{"compound": "indium metal", "space_group": "Fm-3m", "method": "CHGNet 0.3.0 (machine-learned potential)", "C11 [GPa]": 36.34, "C12 [GPa]": 34.00, "C44 [GPa]": -1.20}